{"compound": "LaIrSi", "space_group": "P213", "method": "r2SCAN, from the Fermi surface", "average plasma frequency ωp [eV]": 2.52}
{"compound": "YSb", "space_group": "P63/mmc", "method": "r2SCAN+rVV10, from the Fermi surface", "average plasma frequency ωp [eV]": 1.75}
{"compound": "tetragonal Hf3CuAu2In3", "space_group": "No. 115", "method": "r2SCAN, from the Fermi surface", "average plasma frequency ωp [eV]": 0.23}
{"compound": "monoclinic MoO2", "method": "r2SCAN, from the Fermi surface", "average plasma frequency ωp [eV]": 2.45}
{"compound": "cubic VCoGa8", "space_group": "No. 221", "method": "r2SCAN, from the Fermi surface", "average plasma frequency ωp [eV]": 4.06}